Computed values

low-cristobalite SiO2(101) (single-silanol coverage: 4.9 nm⁻²), band of the rock of CH3 bonded to N (mixed with the antisymmetric N-C stretch of CH3 bonded to N; the 2nd highest in wavenumber of 3 such; 8 modes per cell) at the reacting site after the step O-H* + Mo(NMe2)4 → O-Mo(NMe2)3* + HNMe2, supercell cross-section 1.6 nm² by rev-vdW-DF2 (remark: such values missed their lab check in r2SCAN+rVV10; the product may have lower forms) -> harmonic vibrational frequency (intensity-weighted average) 1031 cm-1